Calculated properties

When monoclinic Cs<sub>2</sub>Mg<sub>2</sub>Zn<sub>6</sub>As<sub>3</sub>P<sub>3</sub> [C2, #5] is calculated with r2SCAN-L (remark: doubtful: it includes the strain energy of another functional's geometry), the mixing enthalpy with respect to Pmm2 CsMgZn<sub>3</sub>As<sub>3</sub> and Pmm2 CsMgZn<sub>3</sub>P<sub>3</sub> is 1.728 meV/atom.
When Cs2Mg2Zn6As5P [Fmm2] is calculated with r2SCAN-L (remark: doubtful: it includes the strain energy of another functional's geometry), the mixing enthalpy with respect to Pmm2 CsMgZn<sub>3</sub>As<sub>3</sub> and Pmm2 CsMgZn<sub>3</sub>P<sub>3</sub> is -1.152 meV/atom.